DFT results

cadmium aluminum indium oxide (CdAlInO₄) [Imma]
functional: DFT-LDA
E_mix (ref. CdAl₂O₄ and CdIn₂O₄, both Fd3̄m): 30.14 meV atom⁻¹